Calculated properties

InSSeY (P-6m2, #187), p-type conduction / r2SCAN + SOC (remark: The undoped crystal's own electrons and holes change the coefficient by 10 μV/K or more up to 10¹⁸ per cm³ at 900 K, and the second set's often at heavier doping and lower temperature too. Those values hang on the gap, and on giving electrons and holes the same relaxation time. r2SCAN usually makes a gap too narrow. HSE06 gives these bands a gap of 1.16 eV) / Seebeck coefficient at 900 K and a carrier concentration of 1e+18 cm⁻³ 470 μV/K / Seebeck coefficient at 900 K and a carrier concentration of 1e+19 cm⁻³ 294 μV/K / Seebeck coefficient at 900 K and a carrier concentration of 1e+20 cm⁻³ 118 μV/K
IrSiTe (P21/c), holes / HSE06 + SOC / Seebeck coefficient at 900 K and a carrier concentration of 1e+18 cm⁻³ 724 μV/K / Seebeck coefficient at 900 K and a carrier concentration of 1e+19 cm⁻³ 526 μV/K / Seebeck coefficient at 900 K and a carrier concentration of 1e+20 cm⁻³ 331 μV/K / Seebeck coefficient at 900 K and a carrier concentration of 1e+21 cm⁻³ 152 μV/K
AgBO2 (Cc, #9), p-type conduction / HSE06 + SOC / Seebeck coefficient at 900 K and a carrier concentration of 1e+18 cm⁻³ 695 μV/K / Seebeck coefficient at 900 K and a carrier concentration of 1e+19 cm⁻³ 497 μV/K / Seebeck coefficient at 900 K and a carrier concentration of 1e+20 cm⁻³ 299 μV/K / Seebeck coefficient at 900 K and a carrier concentration of 1e+21 cm⁻³ 113 μV/K
BiInS3 (P21/m, #11), free carriers (electrons) / HSE06 + SOC / Seebeck coefficient at 900 K and a carrier concentration of 1e+18 cm⁻³ -566 μV/K / Seebeck coefficient at 900 K and a carrier concentration of 1e+19 cm⁻³ -371 μV/K / Seebeck coefficient at 900 K and a carrier concentration of 1e+20 cm⁻³ -190 μV/K / Seebeck coefficient at 900 K and a carrier concentration of 1e+21 cm⁻³ -55 μV/K